DFT results

Al2Si2O7 [No. 14] by HSE06 -> computed energy band gap 7.08 eV
BaGaAl [No. 187], (11-20) facet, film thickness 13.3 Å by PBEsol+D3(BJ) -> vacuum work function 3.14 eV
Ir13AuRh2 [Cm], close pair by r2SCAN+SOC (remark: doubtful: it includes the strain energy of another functional's geometry) -> pairwise interaction energy ΔE_int (positive = repulsive) -0.150 eV
Ti8AlSb2 [No. 12] by r2SCAN -> average DOS within approximately ±0.4 eV of the Fermi level 0.989 states/eV per atom